Simulation summary

## α-quartz SiO2 (P3221), B on Si's site next to P on Si's site, charge -1, spin 1/2, about C1 symmetry, nucleus: O with 1 Si at 1.60 Å and 1 P at 1.75 Å, 1.75 Å from the atom with the most spin
r2SCAN on HSE06 geometries results
remark: this charge is never the stable one; in a test radical the isotropic part was over 25% off the all-electron value
a_iso(¹⁷O): -194 MHz
¹⁷O axial hyperfine parameter b with A∥ = a + 2b: -28.1 MHz

## α-Al2O3 (R-3c), Cu on Al's site, charge +1, spin 1/2, about C1 symmetry, nucleus: O with 3 Al at 1.87 to 1.99 Å and 1 Cu at 1.96 Å, 1.96 Å from the atom with the most spin
hybrid DFT (HSE06) results
a_iso(¹⁷O): -32.9 MHz
¹⁷O axial hyperfine parameter b with A∥ = a + 2b: -21.1 MHz
¹⁷O quadrupole coupling constant: -5.07 MHz
EFG asymmetry parameter η: 0.56
spin density integrated over the atom's Voronoi cell: 0.117 electrons
Ns↑ − Ns↓ in the atom's PAW sphere: 0.005 electrons